DFT results

We ran r²SCAN+rVV10 on tetragonal CsCaICl$_2$ (P4/mmm) and found that its m$_h$ (∥ ab) is 2.2 m_0 and its hole eff. mass (c direction) is 1.1 m_0. When tetragonal RhIr$_2$ (P4/mmm) is calculated with r2SCAN, the ε$_1$ at 633 nm is -28 and the imaginary part of the dielectric function at 633 nm is 40.